Simulation summary

a-In–Ga–Zn–O with cation ratio In:Ga:Zn = 3:2:1, In atom (bonded to 6 O; 2.65 Å from the defect) at an O vacancy (charge +2; the missing O was bonded to 1 In, 1 Ga and 2 Zn; nearest metals Ga at 2.3 Å, Zn at 2.3 Å, Zn at 2.5 Å, In at 2.6 Å and Zn at 3.1 Å); r2SCAN meta-GGA (remark: such values missed their lab check, which had only other elements; a learned potential made the glass); QCC C_Q for In-115 -210 MHz; ηQ 0.59